Simulation summary

[strained cells' stresses (r2SCAN)] monoclinic ordered AgGaTe0.5Se1.5 in C2, temperature: 600, bands: hse06, carriers: holes, doping: 19: longitudinal elastic constant supplied to AMSET = 77 GPa
[r2SCAN] trigonal ordered Sn0.75Ge0.25O2 in P3_221: vertical energy gap from the conduction band edge to the next band up = 1.79 eV, smallest separation ΔE_min to the next band for near-edge hole states = 0.00 eV, effective hole mass m_h* along the direction of smallest mass = 7.14 m0, maximum eigenvalue of the hole effective-mass tensor = 42.88 m0, depth of the highest opposite-spin valence state below the valence band maximum = 0.00 eV, energy separation to the next band at the valence band maximum = 0.02 eV
[r2SCAN with the coupling to phonons] hexagonal Ca3Ag3SiP2 in P-62m: Sommerfeld constant from r2SCAN with any spin-orbit coupling correction included = 5.85 mJ/(mol K²)
[the bands' velocities (r2SCAN, with PBEsol's spin-orbit correction)] hexagonal Zr6ZnBi2 in P-62m: ħω_p (r2SCAN, incl. any SOC correction) = 2.55 eV
[r2SCANh] tetragonal barium tritelluride in P-42_1m: mean atomic volume = 36.2 A^3/atom
[Meep, on r2SCAN+rVV10] orthorhombic Sc5Ge2Te2 in Cmce: WGP ER (λ = 365 nm) = 22.1 dB, optical transmission through the wire-grid polarizer (WGP) at 365 nm = 66 %
[vdW-DF-cx] TaGa3 in I4/mmm: magnetization M = 0.00 Bohr magnetons per atom
[r2SCAN+U] monoclinic SrFeP2O7 in P2_1/c: mass density = 3.73 g/cc, energy relative to competing phases = -6 meV/atom
[r2SCAN] orthorhombic SrPtZn in Pnma, (201) surface plane: specific surface energy = 0.85 J m⁻²
[r2SCAN+U] γ-Fe2WO6: minimum optical vibrational frequency = 39 1/cm
[r2SCAN+U] V2P3O10 in P21/m: heat of formation = -2.49 eV per atom
[HSE06] α-CsReO4 in I41/amd: calculated bandgap energy = 5.89 eV
[HSE06] stillwellite-type LBGO in P3_1: heat of formation = -2.67 eV per atom
[r2SCAN+DMFT at 600 K with a fixed double counting] MnGaAl3 in Imma: sensitivity of the electrical resistivity to a factor-of-ten decrease in the assumed scattering rate = 69 %
[r2SCAN] rock-salt thulium mononitride: bulk modulus K = 188 GPa
[r2SCAN] orthorhombic CdGaON in Pmn2_1: electronic contribution to the dielectric constant from r2SCAN = 5.69